DFT results

| formula | system | functional | shortest distance from the molecule's C to the surface's W [Å] | shortest distance from the molecule's Mo to the surface's W [Å] | height of the precursor's Mo above the undisturbed layer's top heavy atom [Å] | net Bader charge of the adsorbed molecule [e] |
|---|---|---|---|---|---|---|
| bare W(110) | bis(cyclopentadienyl)dihydridomolybdenum adsorbed on a full inhibitor layer of butanethiol (bound by BuSH → C4H9* + S* + ½ H2; 2.7 per nm²), less one molecule per cell,, 1.48 nm² cell | r2SCAN+rVV10 | 2.16 | 2.64 | -2.2 | -1.54 |